Calculated properties

- Bi₃Ga₂In₃P₂ [R3m, #160]: HSE06 calculated band gap 0.0 eV
- CrPRu [Pnma, #62], +1.6% biaxial strain in the (001) plane: PBEsol volume 13 Å³ per atom
- F₂INaSn [P2₁/m, #11]: PBEsol electron effective mass 0.69 electron masses
- Hg₄Se₂SnTe₃ [R3̄m, #166]: PET-OMat-S (machine-learned potential) volume 28 Å³ per atom